DFT results

| Crystal | Symmetry | Functional | Result |
|---|---|---|---|
| La3PSe2 | P-3m1 | r2SCAN+rVV10 | free-carrier plasma frequency 4.51 eV; vF,rms 6.92 ×10⁵ m/s; ρλ 17.4 ×10⁻¹⁶ Ω m²; minimum plasma frequency 4.44 eV; maximum plasma energy ħω_p 4.64 eV; ρ0λ along the best axis 16.6 ×10⁻¹⁶ Ω m² |
| ordered Mg0.25Cd0.75SeO3 | P-1 | DFT (r2SCAN) | avg. Bader vol. (Mg) 4.7 Å³; avg. Bader vol. (Cd) 14.7 Å³; avg. Bader vol. (Se) 17.2 Å³; avg. Bader vol. (O) 14.6 Å³ |
| AgSb2Zr6 | P-62m | DFT (r2SCAN) | real permittivity ε′ at 633 nm 2.4; Im(ε) at 633 nm 21 |
| C8K5N8Nb | I-4 | r2SCAN shifted to the HSE06 gap | calculated absorption onset energy minus bandgap 0.26 eV; lowest photon energy with direct absorption coefficient α_dir ≥ 10 μm⁻¹ 3.30 eV; linear absorption coefficient (direct transitions, 589 nm) 0.00 per μm; ideal solar conversion efficiency of a 0.5 micron thick PV cell without phonon-assisted absorption 4.9 % |